First-principles data

CaY₂Si₃O₁₀ [No. 2] was studied in r2SCAN, where its VB1–VB2 splitting equals 0.01 eV. Within r2SCAN+rVV10, Cs3SrGe2Cl9 [P-3m1] is found to have a VB1–VB2 splitting of 2.05 eV. Mg₂PH [No. 166] was studied in r2SCAN, where its VB1–VB2 splitting equals 0.00 eV. Na₂PrSmSe₄ [No. 10] was studied in r2SCAN+rVV10, where its VB1–VB2 splitting equals 0.00 eV. Within r2SCAN+rVV10, In3I2Cl [I4/mmm] is found to have a VB1–VB2 splitting of 0.36 eV. Within r2SCAN+rVV10, C₄H₁₄O₆P₂Sn [No. 14] is found to have a VB1–VB2 splitting of 0.00 eV. KSF5 [Pnma] was studied in r2SCAN, where its VB1–VB2 splitting equals 0.00 eV. Cs₃Mo₂O₈H [No. 12] was studied in r2SCAN, where its VB1–VB2 splitting equals 0.00 eV. RbNaSr₂Br₆ [No. 146] was studied in r2SCAN+rVV10, where its VB1–VB2 splitting equals 0.00 eV. RbLiCrO₄ [No. 173] was studied in r2SCAN, where its VB1–VB2 splitting equals 0.00 eV. KTl3Cr2O8 [P-3m1] was studied in r2SCAN, where its VB1–VB2 splitting equals 0.48 eV. Within r2SCAN, TlAsClF3 [P-1] is found to have a VB1–VB2 splitting of 0.05 eV. Within r2SCAN+rVV10, KGaAl₂Br₈ [No. 148] is found to have a VB1–VB2 splitting of 0.62 eV. Within r2SCAN+rVV10, CH₅ClN₆ [No. 14] is found to have a VB1–VB2 splitting of 0.00 eV. Within r2SCAN+rVV10, Cs₂K₂TiO₄ [No. 121] is found to have a VB1–VB2 splitting of 0.00 eV. Li4P4O8N4H4·4H2O [P-1] was studied in r2SCAN, where its VB1–VB2 splitting equals 0.69 eV. Hf2ON2 [P1] was studied in r2SCAN, where its VB1–VB2 splitting equals 0.12 eV. C₆H₁₅BrN₂O₄ [No. 4] was studied in r2SCAN+rVV10, where its VB1–VB2 splitting equals 0.03 eV. Rb₂TlBi [No. 11] was studied in r2SCAN+rVV10, where its VB1–VB2 splitting equals 0.03 eV. Y2HgO4 [C2/m] was studied in r2SCAN, where its VB1–VB2 splitting equals 0.04 eV. Within r2SCAN, Rb₃VO₃Se [No. 11] is found to have a VB1–VB2 splitting of 0.00 eV. LaY₃Sc₄O₁₂ [No. 6] was studied in r2SCAN, where its VB1–VB2 splitting equals 0.00 eV. Within r2SCAN+rVV10, C16H28N2O10PtS4 [P-1] is found to have a VB1–VB2 splitting of 0.17 eV. Within r2SCAN+rVV10, Na10Se4S [I4/m] is found to have a VB1–VB2 splitting of 0.00 eV.